Simulation summary

| Compound | Space group | Theory | Computed band gap Eg [eV] |
|---|---|---|---|
| Cu₃TaSe₂S₂ | Cmm2, #35 | HSE06 | 2.60 |
| CuAlP₂Se₆ | P31c, #159 | HSE06 | 2.24 |
| monoclinic Y₂WO₆ | - | an optimally tuned hybrid with spin-orbit coupling | 5.53 |
| Ra₂LuNbO₆ | Fm3̄m, #225 | HSE06 | 4.52 |